DFT results

At the PBE0-D3(BJ)//ωB97X-D3(BJ) level, the reactant-complex minimum on the gas-phase potential energy surface for the addition WO2Cl2 + NH3 → W(NH2O)(OH)Cl2 (spin singlet) (remark: not checked against measurements; strong spin-orbit coupling is left out) shows an enthalpy at 298 K relative to the separated reactants of -81.7 kJ/mol.
According to ωB97M-V//ωB97X-D3(BJ), the gas-phase dissociative ionization e⁻ + InMe3(py) → InMe2(py)⁺ + CH3 + 2 e⁻ (py: pyridine) (remark: not checked against measurements) has a thermochemical threshold energy at 0 K of 7.56 eV.
At the transition-state theory on optB88-vdW//r2SCAN+rVV10 level, the reaction Mo(NMe2)4 → C8H23MoN4* + H* (by C-H scission; Mo(NMe2)4 = tetrakis(dimethylamido)molybdenum) at a full inhibitor layer of bis(dimethylamino)dimethylsilane (bound by SiMe2(NMe2)2 → SiC6H17N2* + ½ H2; 2.0 per nm²) on clean (110) surface of molybdenum (1.54 nm² supercell, gas pressure 10 Pa) (remark: not checked against measurements; a product has no bond to the surface, and might desorb; the inhibitors move aside, over an unknown barrier; with estimated vibrations) shows a log10 of the reverse rate constant in s⁻¹ (250 °C) of 2.3.
According to HSE06 on r2SCAN geometries, an O atom (neighbours Zn at 2.08 Å (which has 4 O), In at 2.17 Å (5 O), In at 2.25 Å (6 O), In at 2.27 Å (6 O); 2.4 Å from the defect) at interstitial H (charge 0; as H on metal; nearest metals In at 2.4 Å, Zn at 2.7 Å, Zn at 2.8 Å, Zn at 3.0 Å and In at 3.1 Å) in amorphous In-Ga-Zn oxide (In:Ga:Zn = 3:1:2) (remark: a learned potential made the glass; the structure isn't a minimum in HSE06; this form is never the stable one in HSE06) has a net s spin on the atom (in its PAW sphere) of 0.003 electrons and a net p spin on the atom (in its PAW sphere) of 0.058 electrons.
According to HSE06, a Si dangling bond backed by two Si and one Ge near the SiO2/Si0.5Ge0.5(001) interface, with the Si0.5Ge0.5 strained to Si (Si0.5Ge0.5 side of interface 2, d = 0.8 Å) (remark: one site in one model; shallow levels aren't counted) has a stable charge with the Fermi level at the VBM of Si0.5Ge0.5 of 0.00 e and a stable charge with the Fermi level at the CBM of Si0.5Ge0.5 of -1 e.
According to ωB97M-V//PBE0-D3(BJ), the gas-phase reaction V(OiPr)4 → VH(OiPr)3 + Me2CO (remark: not checked against measurements) has a reaction enthalpy at 298 K of 179.4 kJ/mol, a Gibbs energy of reaction at 298 K and 1 bar of 119 kJ/mol, a Gibbs energy of reaction at 500 K and 1 bar of 76 kJ/mol and a Gibbs energy of reaction at 700 K and 1 bar of 34 kJ/mol.
At the rev-vdW-DF2 level, the CF3C(O)2CHC(CF3)O adsorbate on Rh(111) shows a shortest bond from adsorbate O to surface Rh of 1.99 Å, a shortest bond from adsorbate C to surface Rh of 2.16 Å, a longest O-C bond length within the adsorbate of 1.45 Å, a longest C-C bond length within the adsorbate of 1.56 Å and a longest C-F bond length within the adsorbate of 1.36 Å.
At the r2SCAN ΔSCF on r2SCAN+rVV10 geometries level, an O atom (bonded to H and O, and to Mg of the surface; donating an H bond to O; one of 2 alike) of intact adsorbed H2O2 on bare MgO(100) (coverage 0.71 per nm²) shows an initial-state part of the O 1s shift (relative to the substrate's own line) of 3.24 eV.
According to r2SCAN+rVV10, HfO2:(Sc,Nb) in the polar Pca2₁ phase, on 12.5% and 12.5% of cation sites respectively (mechanically free, single Hf24Sc4Nb4O64 SQS, monodomain, long axis as 1, polarization as 3, sign of P taken from the fluorite reference) has a clamped-ion piezoelectric constant e33 of 0.64 C/m², an internal-strain part of the piezoelectric constant e33 of -2.06 C/m² and a clamped-ion elastic constant C33 of 448 GPa.
According to RPBE on rescaled PBEsol geometries, a freestanding nanowire (growth direction [111], diameter 0.64 nm) of CoAl (Pm-3m, #221) (14 atoms per unit cell, composition Al7Co7) has a largest atomic magnetic moment of 0.81 μB, a lowest atomic magnetic moment (negative if opposed to the largest) of -0.03 μB and a net sum of the atomic magnetic moments (per 14-atom cell) of 4.99 μB.
According to LDA, perovskite-type PbTiO3 ((001) film, -3% epitaxial strain, P4mm phase, pseudocubic a ≤ b, monodomain, at constant strain and T = 0 K) (remark: the same calculation in r2SCAN+rVV10 missed its lab check; functionals give different forms of the perovskite cell; the cell is polar, so this may be a frozen ferroelectric's response) has a mean static permittivity of 61.7, a static permittivity normal to the film of 24.7, a static permittivity along a of 80.3, a static permittivity along b of 80.3 and a static permittivity along c of 24.7.
According to HSE06 on r2SCAN+rVV10 geometries, Pca2₁ Hf0.5Zr0.5O2 with 12.5% Sc on cation sites, compensated by vacancies on 3.12% of O sites ((111) film, 0% biaxial strain, one Hf14Zr14Sc4O62 SQS) (remark: not checked against measurements) has a theoretical band gap (counting any defect levels) of 5.24 eV.
At the HSE06 on r2SCAN geometries level, an O atom (bonded to 3 In and 1 Zn at 2.00 to 2.35 Å) in amorphous form of InGaZnO4 (no defects, quench #2) (remark: such values missed their lab check; a learned potential made the glass) shows a quadrupole coupling C_Q of ¹⁷O of -1.90 MHz.
At the rev-vdW-DF2 level, CH2CC_ads → CHCC_ads + H_ads on aluminum-terminated Al3Ta(110) (remark: not checked against measurements) shows a reaction energy (each species adsorbed separately) of -0.10 eV.
According to PBEsol, wurtzite AlN with Ca on 8.33% of the cation sites and Ge on 8.33% of the cation sites (stress-free, one quasi-random Al40Ca4Ge4N48 cell, single domain) (remark: not checked against measurements) has an elastic constant C11 of 326 GPa, an elastic constant C12 of 126 GPa, an elastic constant C13 of 107 GPa, an elastic constant C33 of 306 GPa and an elastic constant C44 of 94 GPa.
According to r2SCAN+rVV10, Gd-substituted wurtzite AlN (33.3% cation-site substitution) (single-domain, fully relaxed Al32Gd16N48 supercell, one special quasi-random structure) has a clamped-ion piezoelectric constant e33 of -0.60 C/m², an internal-strain part of the piezoelectric constant e33 of 2.41 C/m² and a clamped-ion elastic constant C33 of 358 GPa.